Calculated properties

| Formula | Symmetry | Case | Theory | Remark | Transverse orbital magnetoresistance Δρ/ρ (averaged over three axes, with field times mean free path at 100 T nm) [%] | Transverse orbital magnetoresistance Δρ/ρ (averaged over three axes, with field times mean free path at 1000 T nm) [%] | Longitudinal orbital magnetoresistance Δρ/ρ (averaged over three axes, with field times mean free path at 100 T nm) [%] | Longitudinal orbital magnetoresistance Δρ/ρ (averaged over three axes, with field times mean free path at 1000 T nm) [%] |
|---|---|---|---|---|---|---|---|---|
| YPtGe2 | Immm | r2SCAN structure, axes a < b < c | HSE06 + Boltzmann transport with a constant mean free path | not checked against measurements | 3.1 | 67 | 1.5 | 26 |